Simulation summary

Cl substituting for Si at the coincidence interface of tetragonal MoSi2(110) with Si-terminated 3C-SiC(111), one solute atom per 0.71 nm², matched at 4:9 surface cells, rotated by 0.1°, SiC strained by -2% and -2.3% by r²SCAN (remark: not checked against measurements; an idealized interface, with no sites tried inside the SiC) → EFS^seg, bulk MoSi2 substitutional site to MoSi2 fracture surface (negative if bound) -4.95 eV
As substituting for Si at the coincidence interface of tetragonal MoSi2(110) with β-Si3N4(0001), one solute atom per 0.53 nm², matched at 3:1 surface cells, rotated by 29.9°, Si3N4 strained by 3.1% and 2.8% by r²SCAN (remark: not checked against measurements; an idealized interface, with no sites tried inside the Si3N4; the fracture surfaces are metastable) → EFS^seg, bulk MoSi2 substitutional site to MoSi2 fracture surface (negative if bound) -0.86 eV
substitutional Mo on Si sites at the MoSi2(110)/TiN(111) interface (tetragonal MoSi2, Ti-terminated TiN), one antisite atom per 0.71 nm², matched at 4:9 surface cells, rotated by 0.1°, TiN strained by 0.9% and 0.6% by r²SCAN (remark: not checked against measurements; an idealized interface, with no sites tried inside the TiN; the conductor would break within itself first) → free-surface segregation energy from a substitutional site in bulk MoSi2 (negative if bound) (antisite atom on the TiN fracture surface) -0.57 eV